compound; space group; functional; result
tetragonal Mg30CoAlO32; P4/mmm; r2SCAN+U; volume per atom 9 A^3/atom
orthorhombic TiNiH3; Cmcm; r2SCAN; "EFG tensor eigenvalue Vzz for Ti 1.89 ×10²¹ V/m²; EFG asymmetry (Ti) 0.79; magnitude of CQ(Ti) 11.3 MHz; highest pure quadrupole resonance frequency of titanium 2.25 MHz; EFG tensor eigenvalue Vzz for Ni 1.90 ×10²¹ V/m²; EFG asymmetry (Ni) 0.07"
rhombohedral La2NiTiO6; R-3; r2SCAN+U shifted to the HSE06 gap; "ordinary index no at 589 nm (E ⊥ c) 2.28; refractive index along the c axis at 589 nm 2.21"
monoclinic FrLiCO3; P2_1/c; r2SCAN; "mean Bader basin volume V_Bader of Fr 38.9 Å³; mean Bader basin volume V_Bader of Li 3.1 Å³; mean Bader basin volume V_Bader of C 3.3 Å³; mean Bader basin volume V_Bader of O 17.1 Å³"
Sc4ZnC2Bi; P-6m2; r2SCAN; volume per atom 18 A^3/atom
LaClF2; Cmcm; HSE06; "calculated lowest direct bandgap 6.84 eV; calculated electronic band gap Eg with SOC included 6.69 eV"
monoclinic K2BiInO4; P2/m; r2SCAN; "5s-projected electron count per In site in the occupied bands 0.6; band center ε_5s − E_VBM of occupied In states -5.34 eV; 5p-projected electron count per In site in the occupied bands 0.7; band center ε_5p − E_VBM of occupied In states -3.65 eV; 2p-projected electron count per O site in the occupied bands 5.0; band center ε_2p − E_VBM of occupied O states -2.70 eV"
rock salt calcium selenide; -; r2SCAN + SOC; "SOC-induced split-off energy of the valence band 0.40 eV; energy separation of the spin-split valence bands 0.00 meV; valence-band spin-splitting strength αv 0.00 eV Å; conduction-band spin splitting 0.00 meV; conduction-band spin-splitting coefficient α 0.00 eV Å"
monoclinic Li2ScPuTe4; P2/m; r2SCAN+rVV10; "3d-projected electron count per Sc site in the occupied bands 1.6; band center ε_3d − E_VBM of occupied Sc states -2.39 eV; 6d-projected electron count per Pu site in the occupied bands 2.2; 5f-projected electron count per Pu site in the occupied bands 5.4; band center ε_5f − E_VBM of occupied Pu states -0.86 eV; 5s-projected electron count per Te site in the occupied bands 1.7"
CaYAuTe3; Pnma; r2SCAN+rVV10; E_form -1.3 eV/atom
orthorhombic GeAsTe2; Pmmm; r2SCAN+rVV10; "Re(ε) at 633 nm -37; ε″(633 nm) 23"
orthorhombic YCu4Ge2; Cmmm; r2SCAN; "4d-projected electron count per Y site in the occupied bands 2.2; yttrium 4d band centre (filled states only, Fermi level at zero) -2.75 eV; 3d-projected electron count per Cu site in the occupied bands 9.7; copper 3d band centre (filled states only, Fermi level at zero) -3.31 eV; 4s-projected electron count per Ge site in the occupied bands 1.4; germanium 4s band centre (filled states only, Fermi level at zero) -9.42 eV"
NiAgIn4; P4/mmm; r2SCAN; "5p-projected electron count per In site in the occupied bands 2.1; indium 5p band centre (filled states only, Fermi level at zero) -3.26 eV"
rhombohedral YNi8In3; R3m; r2SCAN; "lightness in the CIE L*a*b* color space 79; CIELAB a* 4; b* value 10; metric chroma C*ab 11"
orthorhombic FrGeH3; Pmn2_1; r2SCAN+rVV10; "⟨q_Bader⟩(Fr) 0.82 e; ⟨q_Bader⟩(Ge) 0.51 e; ⟨q_Bader⟩(H) -0.44 e"
rhombohedral Ba2Zn2I; R-3m; r2SCAN+rVV10; volume per atom 34 A^3/atom
TlMgTeI; P3m1; r2SCAN+rVV10; "6s-projected electron count per Tl site in the occupied bands 2.0; band center ε_6s − E_VBM of occupied Tl states -4.56 eV; 6p-projected electron count per Tl site in the occupied bands 1.0; 5s-projected electron count per Te site in the occupied bands 1.8; band center ε_5s − E_VBM of occupied Te states -10.30 eV; 5p-projected electron count per Te site in the occupied bands 5.1"
SrPt3Ge2; P6/mmm; r2SCAN; N(EF) 0.69 per eV per atom
Na6BrCl5; C2/m; r2SCAN; "E_hull 4 meV/atom; E_coh 3.23 eV/atom; theoretical density 2.40 g/cm^3"
trigonal LuGaTeO6; P312; r2SCAN; "density of states effective mass for electrons 0.42 mₑ; conduction band effective density of states Nc at 300 K 6.9e+18 cm^-3; splitting between the lowest and second-lowest conduction bands 3.48 eV; effective hole mass 5.4 mₑ; valence-band density-of-states effective mass 16 mₑ; hole effective density of states (Nv) at 300 K 1.6e+21 cm^-3"
TbCo2Ge2; I4/mmm; r2SCAN; "shortest Co–Ge bond length 2.32 Å; shortest Tb–Ge bond length 3.11 Å"
orthorhombic ZrSBr; Pmmn; HSE06; calculated E_gap 0.0 eV
monoclinic C4H16N2O8S2Zn; C2/m; r2SCAN + SOC; Eg (r2SCAN+SOC) 5.58 eV
monoclinic La6Bi2Sb3Se; C2/m; r2SCAN+rVV10; "mean Bader basin volume V_Bader of La 24.6 Å³; mean Bader basin volume V_Bader of Bi 45.8 Å³; mean Bader basin volume V_Bader of Sb 44.6 Å³; mean Bader basin volume V_Bader of Se 37.5 Å³"